First-principles data

GGA-PBE gives Cu2CoNi (P2/m) a ⟨dNN⟩ (Cu site, 14-fold coordination) of 2.631 Å.